Simulation summary

We ran r2SCAN+D3(BJ) on orthorhombic ordered Ta0.75Nb0.25S2 (Imm2, orthorhombic) and found that its calculated band-gap energy is 0.00 eV.
When a slab model of the (11-20) surface of HfN (about 8 Å thick, with Zr for the outermost Hf) is calculated with HSE12, the calculated band-gap energy is 0.00 eV.
We ran r2SCAN on trigonal TiMo2SiC4 (P3m1, trigonal) and found that its calculated band-gap energy is 0.00 eV.
When orthorhombic Sc6Ir5 (Immm, orthorhombic) is calculated with HSE06, the calculated band-gap energy is 0.00 eV.
When hexagonal NbNi2 (P63/mmc, hexagonal) is calculated with HSE03, the calculated band-gap energy is 0.00 eV.
When orthorhombic Nb3N (Pnma, orthorhombic) is calculated with HISS+SOC, the calculated band-gap energy is 0.00 eV.
We ran AM05 on orthorhombic Ba3Rh (Cmcm, orthorhombic) and found that its calculated band-gap energy is 0.00 eV.
We ran r2SCAN on monoclinic Ca2Pd6Ga (C2/m, monoclinic) and found that its calculated band-gap energy is 0.00 eV.